Calculated properties

Q: What does rev-vdW-DF2 give for a sheet of ZrNCl (R-3m) (1 layer)?
A: The cleavage energy is 0.22 J/m2.

Task: estimate the DFT (PBEsol) result for an I substitutional on S in ordered W₀.₂₅Mo₀.₇₅S₀.₅Te₁.₅ (P6̄m2) (1 out of 6) (remark: doubtful: it includes the strain energy of another functional's geometry).
Answer: substitution energy 1.04 eV